Crystal & Space group & System & Functional & Remark & Result \\
\hline
Sc3PTe & P21/m & - & TM & - & electronic DOS in a window of about ±0.2 eV centered on the Fermi energy 0.839 states/eV per atom \\
MgCu$_{2}$SiS$_{2}$Se$_{2}$ & C2 & neutral $\mathrm{Si_{Mg}}$, 32-atom cell & hybrid DFT (HSE06) & - & theoretical max. energy gap near E$_{F}$ 0.642 eV; theoretical electronic gap between occupied and empty levels 0.642 eV \\
AlB2-type NbB$_{2}$ & - & neutral $\mathrm{V_{B}}$, 24-atom cell & optB88-vdW & - & electronic DOS in a window of about ±0.4 eV centered on the Fermi energy 0.294 states/eV per atom \\
MnP-type PdSi & Pnma & As substituting for Pd, 1 in 16 & DFT-PBEsol & - & electronic DOS in a window of about ±0.4 eV centered on the Fermi energy 0.315 states/eV per atom \\
Se2Te & C2 & - & r²SCAN+rVV10 & - & median energy of optical excitations 2.643 eV \\
KTlS$_{3}$ & Cc & $\mathrm{N_{S}}$ (next to 2 S), 1 in 18 & DFT-PBEsol & - & substitution energy E$_{sub}$ 1.99 eV \\
Fe$_{2}$Pd$_{8}$Sb & C2/m & - & DFT (r2SCAN) & - & electronic DOS in a window of about ±0.4 eV centered on the Fermi energy 0.567 states/eV per atom; electron spin polarization in an energy window around E$_{F}$ -43.40 %; maximum atom-resolved spin moment 3.533 μ_B \\
PtAg(010) surface & Pmmn & 11.8 Å film & HSEsol+SOC & doubtful: it includes the strain energy of another functional's geometry & E$_{surf}$ 1.27 J/m² \\
LuZnSn$_{2}$(100) surface & P4/nmm & 4.3 Å film & DFT (r2SCAN) & - & E$_{surf}$ 0.75 J/m² \\
Co$_{3}$Ga$_{2}$Al & P4/mmm & neutral $\mathrm{V_{Al}}$, 24-atom cell, from the pure elements & DFT (r2SCAN) & doubtful: it includes the strain energy of another functional's geometry & defect formation energy 3.16 eV \\
TaSi$_{2}$C$_{3}$(110) surface & Cmc2$_{1}$ & 14.7 Å film & WC & - & work function 3.47 eV \\
AlSbSe4 & C2/m & - & optB88-vdW & - & electronic DOS in a window of about ±0.4 eV centered on the Fermi energy 0.517 states/eV per atom \\
TiAlN(100) surface & I$\bar{4}$m2 & 6.2 Å film & hybrid DFT (HSE06) & - & theoretical band gap E$_{g}$ 0.00 eV \\
CaBiTeSeBr & C2/m & - & DFT-PBEsol & - & formation energy from the elements -1.10 eV/atom \\
Hf3Zr2S9Te & Cm & sheet, 2 layers & r²SCAN+rVV10 & doubtful & ionisation energy 5.50 eV \\
LaZr$_{2}$CrN$_{4}$ & P2$_{1}$/m & - & hybrid DFT (HSE06) & - & electronic DOS in a window of about ±0.4 eV centered on the Fermi energy 0.295 states/eV per atom \\